ZnMnO$_3$ (R$\bar{3}$) | GGA-PBEsol | lowest optical phonon at the zone centre (negative if imaginary): 135.8 cm⁻¹
Sc$_2$InAlN$_4$ (P4mm) | MACE-MPA-0 (machine-learned potential) | lowest optical phonon at the zone centre (negative if imaginary): -191.9 cm⁻¹
PbGe$_4$C (I$\bar{4}$m2), under an applied pressure of 3 GPa | DFT-LDA | lowest optical phonon at the zone centre (negative if imaginary): 30.08 cm⁻¹
Au$_2$CdI$_4$ (I$\bar{4}$2m) | LDA+SOC | lowest optical phonon at the zone centre (negative if imaginary): 25.87 cm⁻¹
YSc$_2$Au$_3$ (P4/mmm) | PET-OMat-S (machine-learned potential) | lowest optical phonon at the zone centre (negative if imaginary): 45.36 cm⁻¹
Zn$_2$GeS$_4$ (I$\bar{4}$2m) | PET-OMat-S (machine-learned potential) | lowest optical phonon at the zone centre (negative if imaginary): 95.75 cm⁻¹
Nb3IrPd2 (P4/mmm) | PET-OMat-S (machine-learned potential) | lowest optical phonon at the zone centre (negative if imaginary): 69.26 cm⁻¹
InGaO3 (R3c), -0.75% biaxial strain in the (0001) plane | r2SCAN meta-GGA | lowest optical phonon at the zone centre (negative if imaginary): 140.7 cm⁻¹ | mean lattice thermal conductivity at 300 K: 11.88 W/(m K) | lattice thermal conductivity across the c axis at 300 K: 11.66 W/(m K) | lattice thermal conductivity along the c axis at 300 K: 12.30 W/(m K) | mean lattice thermal conductivity at 300 K with a single isotope of each element: 11.91 W/(m K)
In$_3$GaAlP$_5$ (Cm) | r2SCAN meta-GGA | lowest optical phonon at the zone centre (negative if imaginary): 65.22 cm⁻¹ | mean electronic relative permittivity: 9.088 | long-wavelength refractive index (mean over directions): 3.015
ZrS2Br2 (C2/m) | DFT-LDA | lowest optical phonon at the zone centre (negative if imaginary): 65.17 cm⁻¹
Ag$_2$HgSiS$_2$Se$_2$ (Fmm2) | HSE06 hybrid DFT | lowest optical phonon at the zone centre (negative if imaginary): 19.78 cm⁻¹
CaPtCuSi2 (I-4m2) | HSE06 hybrid DFT | lowest optical phonon at the zone centre (negative if imaginary): 93.43 cm⁻¹
NbPd$_2$ (Immm) | PET-OMat-S (machine-learned potential) | lowest optical phonon at the zone centre (negative if imaginary): 126.8 cm⁻¹
LaCu2InO4 (P-3m1), +3% biaxial strain in the (0001) plane | HSE06 hybrid DFT | lowest optical phonon at the zone centre (negative if imaginary): 31.85 cm⁻¹
AgHg$_2$InS$_4$ (I$\bar{4}$2m), under uniaxial strain of +3% in the [001] direction, other dimensions fixed | DFT-LDA | lowest optical phonon at the zone centre (negative if imaginary): 28.38 cm⁻¹
Y$_2$CrN (R$\bar{3}$m) | r2SCAN meta-GGA | lowest optical phonon at the zone centre (negative if imaginary): 73.25 cm⁻¹
Tl$_2$ZrCl$_4$IBr (Cm) | r2SCAN meta-GGA | lowest optical phonon at the zone centre (negative if imaginary): 23.39 cm⁻¹ | mean electronic relative permittivity: 3.965 | long-wavelength refractive index (mean over directions): 1.991
Hg$_5$SeTe$_4$ (R3m) | r2SCAN meta-GGA | lowest optical phonon at the zone centre (negative if imaginary): 15.22 cm⁻¹
Nb$_2$Cr$_3$Mo (R$\bar{3}$m), (0001) in-plane biaxial strain of +1%, no out-of-plane cell relaxation | GGA-PBEsol | lowest optical phonon at the zone centre (negative if imaginary): 154.2 cm⁻¹
NbPt3S8 (P-3m1), on the lattice of NbSn3S8 | rVV10 | lowest optical phonon at the zone centre (negative if imaginary): -80.69 cm⁻¹
tetragonal Bi<sub>2</sub>Cd<sub>2</sub>NaK (#99), using the KNaMg<sub>2</sub>Bi<sub>2</sub> cell parameters | PET-MAD-S 1.6 (machine-learned potential) | lowest optical phonon at the zone centre (negative if imaginary): 31.15 cm⁻¹
HfZrCoNi (Amm2) | GGA-PBEsol | lowest optical phonon at the zone centre (negative if imaginary): 110.3 cm⁻¹
Zn$_4$SeTe$_3$ (P4/mmm) | HSE06 hybrid DFT | lowest optical phonon at the zone centre (negative if imaginary): -90.81 cm⁻¹
Y3AgZn2 (P4/mmm) | HISS | lowest optical phonon at the zone centre (negative if imaginary): 77.23 cm⁻¹
Cu$_2$TiSe$_3$ (C2/m) | PET-OMat-S (machine-learned potential) | lowest optical phonon at the zone centre (negative if imaginary): 44.56 cm⁻¹ | mean lattice thermal conductivity at 300 K: 1.622 W/(m K) | mean lattice thermal conductivity at 300 K with a single isotope of each element: 1.628 W/(m K)
CsAlSe$_3$ (Cc), (001) in-plane biaxial strain of +1.6%, no out-of-plane cell relaxation | B3LYP | lowest optical phonon at the zone centre (negative if imaginary): 15.14 cm⁻¹
GaAl$_3$N$_3$As (Cm), under an applied pressure of 6 GPa | r2SCAN meta-GGA | lowest optical phonon at the zone centre (negative if imaginary): 108.3 cm⁻¹
Zr$_2$Cd$_3$ (P4/nmm) | GGA-PBEsol | lowest optical phonon at the zone centre (negative if imaginary): 40.95 cm⁻¹
Hf$_2$B$_3$C (Imm2), in the Y$_2$B$_3$C lattice | PET-OMAD-S (machine-learned potential) | lowest optical phonon at the zone centre (negative if imaginary): 90.58 cm⁻¹
Pd2B (Pnnm), -3.6% biaxial strain in the (100) plane, other dimensions held | HSE06 hybrid DFT | lowest optical phonon at the zone centre (negative if imaginary): 119.8 cm⁻¹
Na$_2$ZnCl$_4$ (Cmmm) | r²SCAN+D3(BJ) | lowest optical phonon at the zone centre (negative if imaginary): 77.10 cm⁻¹ | mean electronic relative permittivity: 2.642 | long-wavelength refractive index (mean over directions): 1.625
MgYScCo$_2$ (I$\bar{4}$m2) | HSE06 hybrid DFT | lowest optical phonon at the zone centre (negative if imaginary): 57.23 cm⁻¹